| crystal | system | method | remark | result |
|---|---|---|---|---|
| the gas-phase abstraction MoH2(EtCp)2 + CH3 → MoH(EtCp)2 + CH4 | - | PW6B95-D3(BJ)//ωB97X-D3(BJ) | the same calculation in ωB97M-V missed its lab check on transition metals' reaction enthalpies | ΔrH(298 K) -161.3 kJ/mol |
| MgCp2 adsorbed on a free monolayer of WS2 | molecular adsorption, coverage 0.72 nm⁻² | r2SCAN+rVV10 | - | shortest non-bonded adsorbate C to surface S distance 3.32 Å |